DD-RSH-CAM predicts that GaZnAsS (R3m) ((0001)-plane biaxial strain: +2.25%) has a calculated energy gap of 1.9 eV.